Computed values

gas-phase reaction AlH(CH3)Cl → AlH(CH3) + Cl
functional: ωB97M-V//PBE0-D3(BJ)
remark: not checked against measurements
reaction enthalpy at 298 K: 516.7 kJ/mol

the gas-phase reaction SiI3N(C(CH3)(NCH(CH3)2))(CH(CH3)2) → SiI3NHCH(CH3)2 + CH3CH(CH3)NCCH2
functional: optB88-vdW//PBE0-D3(BJ)
remark: not checked against measurements
reaction enthalpy at 298 K: 135.6 kJ/mol

the gas-phase ligand exchange Nb((CH3)3CN)(N(CH3)2)3 + AlCl3 → Nb((CH3)3CN)(N(CH3)2)2Cl + Al(N(CH3)2)Cl2
functional: PW6B95-D3(BJ)//ωB97X-D3(BJ)
remark: not checked against measurements
reaction enthalpy at 298 K: -49.1 kJ/mol

the gas-phase reaction Si(NiPr2)(OMe)3 → Si(NHiPr)(OMe)3 + propene
functional: ωB97M-V//PBE0-D3(BJ)
remark: not checked against measurements
reaction enthalpy at 298 K: 64.0 kJ/mol
Gibbs energy of reaction at 298 K and 1 bar: 5 kJ/mol
Gibbs energy of reaction at 500 K and 1 bar: -35 kJ/mol
Gibbs energy of reaction at 700 K and 1 bar: -75 kJ/mol

gas-phase reaction AlF → Al + F
functional: RPBE//PBE0-D3(BJ)
remark: not checked against measurements
reaction enthalpy at 298 K: 650.9 kJ/mol

homogeneous gas reaction in which MoOCl3 and SiH2I2 swap ligands to yield MoOCl2I and SiH2ClI
functional: r²SCAN-D4//ωB97X-D3(BJ)
remark: not checked against measurements
reaction enthalpy at 298 K: -22.7 kJ/mol

homogeneous gas reaction in which NbBr5 and AlCl3 swap ligands to yield NbBr4Cl and AlBrCl2
functional: PBE0-D3(BJ)//ωB97X-D3(BJ)
remark: not checked against measurements
reaction enthalpy at 298 K: 1.6 kJ/mol

gas-phase reaction PCl3 + NH3 → PCl2(NH2) + HCl
functional: CCSD(T)//PBE0-D3(BJ)
remark: not checked against measurements
reaction enthalpy at 298 K: -4.4 kJ/mol

the gas-phase reaction CH3NHCH2CH2N(CH3)CH3 → CH3NHCHCH2 + HN(CH3)2
functional: ωB97M-V//PBE0-D3(BJ)
remark: not checked against measurements
reaction enthalpy at 298 K: 45.5 kJ/mol

gas-phase reaction SiF3(NEtMe) → SiHF3 + MeN=CHMe
functional: ωB97M-V//PBE0-D3(BJ)
remark: not checked against measurements
reaction enthalpy at 298 K: 150.9 kJ/mol
Gibbs energy of reaction at 298 K and 1 bar: 103 kJ/mol
Gibbs energy of reaction at 500 K and 1 bar: 68 kJ/mol
Gibbs energy of reaction at 700 K and 1 bar: 34 kJ/mol

gas-phase reaction Si(CH3)3(OC(CF3)(CHC(CF3)(O))) → Si(CH2)(CH3)(OC(CF3)(CHC(CF3)(O))) + CH4
functional: r²SCAN-D4//PBE0-D3(BJ)
remark: not checked against measurements
reaction enthalpy at 298 K: 99.3 kJ/mol

gas-phase reaction MoOI3 → MoI3 + O
functional: optB88-vdW//PBE0-D3(BJ)
remark: not checked against measurements
reaction enthalpy at 298 K: 669.3 kJ/mol

the gas-phase silylation ReF6 + SiH4 → Re(SiH3)F5 + HF
functional: PW6B95-D3(BJ)//ωB97X-D3(BJ)
remark: not checked against measurements; strong spin-orbit coupling is left out
reaction enthalpy at 298 K: 45.9 kJ/mol

gas-phase reaction Sn(NEtMe)2 → Sn(NHMe)(NEtMe) + C2H4
functional: r²SCAN-D4//PBE0-D3(BJ)
remark: not checked against measurements
reaction enthalpy at 298 K: 76.8 kJ/mol

gas-phase reaction Al(CH3CH(CH3)O)(N(CH3)2)2 → Al(CH3CH(CH2)O)(N(CH3)2) + HN(CH3)2
functional: rev-vdW-DF2//PBE0-D3(BJ)
remark: not checked against measurements
reaction enthalpy at 298 K: 162.2 kJ/mol

gas-phase reaction Co(MeCp)(C2H4)2 + NH3 → Co(NH2)(C2H4)2 + MeCpH
functional: CCSD(T)//PBE0-D3(BJ)
remark: not checked against measurements; a large T1 diagnostic
reaction enthalpy at 298 K: 200.1 kJ/mol